## alpha-Al2O3, Ga-on-Al substitution neighboring an O vacancy, charge +1, spin 1/2, about C1 symmetry, nucleus: O with 3 Al at 1.86 to 1.97 Å and 1 Ga at 1.90 Å, 1.9 Å from the atom with the most spin
hybrid DFT (HSE06) results
remark: this charge is never the stable one
smallest-magnitude principal value of the ¹⁷O hyperfine tensor: -14.1 MHz
¹⁷O HFC principal value A_ii (second largest in magnitude): -14.2 MHz
¹⁷O HFC principal value A_ii (greatest in magnitude): -32.1 MHz
core-polarization contribution to the ¹⁷O isotropic hyperfine coupling constant: 4.52 MHz

## ferroelectric orthorhombic HfO2, C-on-O substitution neighboring a Zr-on-Hf substitution, charge -1, spin 1/2, on the O site with 4 Hf at a mean 2.18 Å, about C1 symmetry, nucleus: O with 4 Hf at 2.12 to 2.27 Å, 2.53 Å from the atom with the most spin
hybrid DFT (HSE06) results
remark: this charge is never the stable one; the electron may be partly the host's own
smallest-magnitude principal value of the ¹⁷O hyperfine tensor: -22.7 MHz
¹⁷O HFC principal value A_ii (second largest in magnitude): -23.0 MHz
¹⁷O HFC principal value A_ii (greatest in magnitude): -53.4 MHz
core-polarization contribution to the ¹⁷O isotropic hyperfine coupling constant: 8.01 MHz